Simulation summary

## GaSb2BBi4 (space group P3m1)
GGA-PBE results
ΔEf: 0.4 eV per atom

## boron nitride (BN) (space group P63/mmc), starting model isostructural with NiAs
LDA results
remark: doubtful: it includes the strain energy of another functional's geometry
ΔEf: -0.1 eV per atom
measured: BN (hexagonal (graphite-like), P63/mmc): formation enthalpy -254 kJ/mol